Formula  Symmetry  Case  Method  Result
strontianite (strontium carbonate)  No. 62  cell parameters taken from CaCO₃  PBE  average distance from each atom to its closest neighbor 1.517 Å; mean bond length between the Sr site and its 6 nearest neighbours 2.445 Å
Si3 Sn3 V10  No. 189  -3.6% (10-10) biaxial strain, out-of-plane dimension fixed  r²SCAN  average distance from each atom to its closest neighbor 2.415 Å; shortest Sn–neighbor distance in the first coordination shell 2.553 Å; first-shell Sn bond distance (max.) 2.862 Å
Hf3 Ni2 Si3  No. 63  +1.6% (010) biaxial strain, out-of-plane dimension fixed  r²SCAN  average distance from each atom to its closest neighbor 2.468 Å; shortest Ni–neighbor distance in the first coordination shell 2.284 Å; first-shell Ni bond distance (max.) 2.409 Å
zinc-blende indium antimonide  No. 216  +1% uniaxial deformation along [111], cell otherwise fixed  r²SCAN  average distance from each atom to its closest neighbor 2.846 Å; shortest In–neighbor distance in the first coordination shell 2.846 Å; first-shell In bond distance (max.) 2.855 Å
S4 Se2 Sn3  -  2D sheet  PBEsol  average distance from each atom to its closest neighbor 2.597 Å; vertical height h between the lowest and highest atoms 3.303 Å; a-axis length 3.696 Å; lattice parameter b 19.16 Å; mean bond length between the Sn site and its 6 nearest neighbours 2.614 Å
Cd3 In2 O8 Sn1  No. 8  +1.6% (010) biaxial strain, out-of-plane dimension fixed  PBEsol  average distance from each atom to its closest neighbor 2.128 Å; shortest Cd–neighbor distance in the first coordination shell 2.151 Å; first-shell Cd bond distance (max.) 2.320 Å
Ti5SiN8  F-43m  on the lattice of Ge5SiN8  r²SCAN  average distance from each atom to its closest neighbor 1.858 Å; mean distance between the Ti site and its first-shell neighbors 1.990 Å
MnFe3  R-3m  +1% biaxial strain in the (11-20) plane, other dimensions held  PBEsol  average distance from each atom to its closest neighbor 2.424 Å; shortest Mn–neighbor distance in the first coordination shell 2.424 Å; first-shell Mn bond distance (max.) 2.447 Å
Mg2 O5 Zn3  No. 44  +3.6% (010) biaxial strain, out-of-plane dimension fixed  PBEsol  average distance from each atom to its closest neighbor 2.010 Å; shortest Zn–neighbor distance in the first coordination shell 2.003 Å; first-shell Zn bond distance (max.) 2.037 Å
C2 Mn1 V1  No. 187  -3% uniaxial deformation along [0001], cell otherwise fixed  PBEsol  average distance from each atom to its closest neighbor 1.986 Å; shortest Mn–neighbor distance in the first coordination shell 1.960 Å; first-shell Mn bond distance (max.) 1.960 Å
ZrSn2S6  -  sheet, +0.5% biaxial strain in its plane  PBE  average distance from each atom to its closest neighbor 2.586 Å; vertical height h between the lowest and highest atoms 2.960 Å; shortest Zr–neighbor distance in the first coordination shell 2.579 Å; first-shell Zr bond distance (max.) 2.633 Å
Na2 Ni1 O4 Ti1  No. 10  +1.5% (100) biaxial strain, out-of-plane dimension fixed  PBE  average distance from each atom to its closest neighbor 2.111 Å; shortest Ti–neighbor distance in the first coordination shell 1.969 Å; first-shell Ti bond distance (max.) 2.047 Å
Se1 Te2 Zn3  No. 156  +2% (0001) biaxial strain, out-of-plane dimension fixed  r²SCAN  average distance from each atom to its closest neighbor 2.586 Å; shortest Te–neighbor distance in the first coordination shell 2.648 Å; first-shell Te bond distance (max.) 2.673 Å
ZrRuCo5Ge6  Cmm2  +3% biaxial strain in the (010) plane, other dimensions held  PBEsol  average distance from each atom to its closest neighbor 2.487 Å; shortest Zr–neighbor distance in the first coordination shell 2.701 Å; first-shell Zr bond distance (max.) 3.275 Å
Fe7 Ge4  No. 187  +1% (11-20) biaxial strain, out-of-plane dimension fixed  PBE  average distance from each atom to its closest neighbor 2.408 Å; shortest Ge–neighbor distance in the first coordination shell 2.354 Å; first-shell Ge bond distance (max.) 2.708 Å
Na7 Pt4 Sb1  No. 160  cell parameters taken from Pt₄Bi₇Sb  PBEsol  average distance from each atom to its closest neighbor 2.690 Å; mean bond length between the Na site and its 4 nearest neighbours 2.937 Å
Mo1 Se8 W3  -  2D sheet, cell parameters taken from W₃MoS₈  PBEsol  average distance from each atom to its closest neighbor 2.502 Å; vertical height h between the lowest and highest atoms 3.446 Å; mean bond length between the Se site and its 3 nearest neighbours 2.503 Å
copper(II) iodide  -  2D sheet  r²SCAN  average distance from each atom to its closest neighbor 2.547 Å; vertical height h between the lowest and highest atoms 3.247 Å; a-axis length 3.924 Å; mean bond length between the Cu site and its 4 nearest neighbours 2.547 Å
cobalt monosilicide  No. 198  cell parameters taken from RhSi  r²SCAN  average distance from each atom to its closest neighbor 2.299 Å; mean bond length between the Co site and its 7 nearest neighbours 2.524 Å
Ge1 Ni2 Pd1 Si4  No. 6  cell parameters taken from PtPdNi₂Si₄  PBE  average distance from each atom to its closest neighbor 2.363 Å; mean bond length between the Ge site and its 10 nearest neighbours 2.637 Å
C1 S1 Ti1 W1  No. 187  cell parameters taken from TiWNS  PBEsol  average distance from each atom to its closest neighbor 2.219 Å; mean bond length between the C site and its 6 nearest neighbours 2.121 Å
C1 Pb1 Si1 Sn1  No. 25  cell parameters taken from GeSiCSn  PBE  average distance from each atom to its closest neighbor 2.110 Å; mean bond length between the Pb site and its 2 nearest neighbours 2.531 Å
ZrHf2Nb2N5  Imm2  on the lattice of ZrRu2Nb2N5  PBE  average distance from each atom to its closest neighbor 2.184 Å; mean bond length between the Hf site and its 6 nearest neighbours 2.199 Å
B1 N2 Sc1  No. 12  cell parameters taken from AlBN₂  rev-vdW-DF2  average distance from each atom to its closest neighbor 1.614 Å; mean bond length between the Sc site and its 3 nearest neighbours 2.155 Å